Simulation summary

With HSE (33% exchange) defect energies with mass action, we obtain for ZnTe, doped with 10^17.05 cm⁻³ P, grown at 900 °C with anion share 0.4 and 10^0 bar of hydrogen, annealed at 400 °C a log10 of the holes per cm³ of 17.07 and a supersaturation of -0.988 eV. Calculations on a solid solution of 10 mol% CuBr in CuI, S-doped at a level of 10^15 cm⁻³, after growth at 180 °C with anion share 0.72 with HSE (33% exact exchange) defect energies in mass action yield a log10 of the holes per cm³ of 19.43, a log10 of the solubility per cm³ of 16.89 and a supersaturation of -0.170 eV. With VASP (PBEsol), we obtain for annealed Ga-doped Si (Ga content 10^19.4 cm⁻³, growth temperature 1200 °C, hydrogen pressure during growth 10^−1.5 bar, annealing temperature 650 °C) a log10 of the holes per cm³ of 19.40, an acceptor level of 0.0362 eV, a log10 of the solubility per cm³ of 20.35 and a supersaturation of -0.336 eV. Calculations on SnS doped to 10^20 cm⁻³ with sodium and grown at 700 °C with the anion chemical potential a fraction 1 of the way from the anion-poor to the anion-rich limit with our DFT code (r2SCAN) yield a log10 of the holes per cm³ of 20.45, a log10 of the compensating charge per cm³ of 15.64 and a supersaturation of -0.263 eV. Calculations on SnSe doped to 10^20.25 cm⁻³ with sodium and grown at 495 °C with the anion chemical potential a fraction 0.7 of the way from the anion-poor to the anion-rich limit with HSE (33% exact exchange) defect energies in mass action yield a log10 of the holes per cm³ of 20.20 and a supersaturation of 0.237 eV. With VASP (PBEsol with hybrid band edges), we obtain for WSe2 doped to 10^20.52 cm⁻³ with niobium and grown at 800 °C with the anion chemical potential a fraction 1 of the way from the anion-poor to the anion-rich limit a log10 of the holes per cm³ of 20.52, an acceptor level of 0.139 eV and a supersaturation of 0.198 eV. With VASP (PBEsol), we obtain for magnesium-doped GaAs with a dopant concentration of 10^19.18 cm⁻³, annealed at 450 °C after growth at 550 °C, an anion share of 0.5 and a hydrogen partial pressure of 10^−1 bar a log10 of the holes per cm³ of 19.18, a log10 of the compensating charge per cm³ of 14.09 and a supersaturation of 0.0965 eV. With HSE06 defect energies in mass action, we obtain for GaSe doped to 10^18.5 cm⁻³ with zinc and grown at 900 °C with the anion chemical potential a fraction 0.85 of the way from the anion-poor to the anion-rich limit a log10 of the holes per cm³ of 16.58, a log10 of the compensating charge per cm³ of 16.36, a log10 of the solubility per cm³ of 18.03 and a supersaturation of 0.178 eV. Calculations on BAs, doped with 10^19.3 cm⁻³ Be, grown at 900 °C with anion share 1 with our DFT code (r2SCAN) yield a log10 of the holes per cm³ of 19.30, an acceptor level of 0.0464 eV, a log10 of the solubility per cm³ of 19.52 and a supersaturation of -0.107 eV. Calculations on 4H-SiC with aluminum and tin doping concentrations of 10^20.5 and 10^17.2 cm^-3, respectively, grown at 2200 °C, an anion share of 1 and a hydrogen pressure of 10^−1 bar with VASP (PBEsol with hybrid band edges) (remark: hydrogen from H2 or its compound with the anion, whichever gives it the lower chemical potential) yield a log10 of the holes per cm³ of 18.20 and a supersaturation of 0.116 eV. With HSE06 defect energies in mass action, we obtain for WS2 doped to 10^18 cm⁻³ with niobium and grown at 900 °C with the anion chemical potential a fraction 0.65 of the way from the anion-poor to the anion-rich limit a log10 of the holes per cm³ of 17.05 and a supersaturation of -1.18 eV. Calculations on Ga-doped Ge with a doping level of 10^20 cm⁻³ and a growth temperature of 900 °C with VASP (PBEsol with hybrid band edges) yield a log10 of the holes per cm³ of 20.00 and a supersaturation of -0.464 eV. With VASP (PBEsol with hybrid band edges), we obtain for a solid solution of 50 mol% GaP in GaAs, Be-doped at a level of 10^19.9 cm⁻³, after growth at 1000 °C with anion share 0.35 a log10 of the holes per cm³ of 19.73, a log10 of the solubility per cm³ of 20.16 and a supersaturation of -0.0585 eV. With VASP (PBEsol), we obtain for GaSb doped to 10^20.15 cm⁻³ with zinc and grown at 700 °C with the anion chemical potential a fraction 0.75 of the way from the anion-poor to the anion-rich limit a log10 of the holes per cm³ of 20.15, an acceptor level of 0.0105 eV and a supersaturation of -0.452 eV. With VASP (PBEsol), we obtain for GaSb, doped with 10^18.5 cm⁻³ Mg, grown at 700 °C with anion share 1 a log10 of the holes per cm³ of 19.21, an acceptor level of 0.0102 eV and a supersaturation of -0.494 eV. With VASP (PBEsol with hybrid band edges), we obtain for GaAs alloyed with 25% GaP, C-doped to 10^19.25 cm⁻³ and grown at 725 °C with an anion share of 0.7 a log10 of the holes per cm³ of 17.81, an acceptor level of 0.0252 eV, a log10 of the compensating charge per cm³ of 18.76 and a supersaturation of 1.62 eV.